{"compound": "gas-phase dissociative ionization e⁻ + MoO2Et → MoO2 + C2H5⁺ + 2 e⁻", "method": "B2GP-PLYP-D3(BJ)//ωB97X-D3(BJ)", "remark": "not checked against measurements", "thermochemical reaction threshold ΔE(0 K) [eV]": 11.22}
{"compound": "the gas-phase dissociative ionization e⁻ + ZnMe2(PH3) → ZnMe2⁺ + PH3 + 2 e⁻", "method": "ωB97M-V//ωB97X-D3(BJ)", "remark": "not checked against measurements", "thermochemical reaction threshold ΔE(0 K) [eV]": 9.08}
{"compound": "gas-phase dipolar dissociation e⁻ + Ru(PH3) → PH3⁺ + Ru⁻ + e⁻", "method": "PBE0-D3(BJ)//ωB97X-D3(BJ)", "remark": "not checked against measurements; a species has a lower, rearranged form; an atom's spin-orbit lowering may be too small", "thermochemical reaction threshold ΔE(0 K) [eV]": 10.03}
{"compound": "the gas-phase dissociative electron attachment e⁻ + ZrCpCl3 → ZrCpCl2⁻ + Cl", "method": "B2GP-PLYP-D3(BJ)//ωB97X-D3(BJ)", "remark": "not checked against measurements; a ground state's spin is unsure", "thermochemical reaction threshold ΔE(0 K) [eV]": 3.94}
{"compound": "gas-phase ion-pair dissociation e⁻ + PbF3 → PbF2⁺ + F⁻ + e⁻", "method": "ωB97M-V//ωB97X-D3(BJ)", "remark": "not checked against measurements", "thermochemical reaction threshold ΔE(0 K) [eV]": 9.54}
{"compound": "gas-phase dissociative ionization e⁻ + SnMe2F2 → SnMe2F + F⁺ + 2 e⁻", "method": "ωB97M-V//ωB97X-D3(BJ)", "remark": "not checked against measurements", "thermochemical reaction threshold ΔE(0 K) [eV]": 22.62}
{"compound": "loss of H⁻ from AlH3(C2H4) on gas-phase electron attachment to leave neutral AlH2(C2H4)", "method": "r2SCAN-D4//ωB97X-D3(BJ)", "remark": "not checked against measurements", "thermochemical reaction threshold ΔE(0 K) [eV]": 1.93}
{"compound": "gas-phase dissociative ionization e⁻ + ZnH(SiMe3) → ZnH + SiMe3⁺ + 2 e⁻", "method": "B2GP-PLYP-D3(BJ)//ωB97X-D3(BJ)", "remark": "not checked against measurements", "thermochemical reaction threshold ΔE(0 K) [eV]": 9.02}